Calculated properties

Rb2SnBr2I2 in I4/mmm, no. 139 was studied in hybrid DFT (HSE06), where its elastic Debye temperature equals 116.5 K.
ScBiS2 in C2/c, no. 15 was studied in DFT-PBEsol, where its volume equals 23.9 Å³/atom.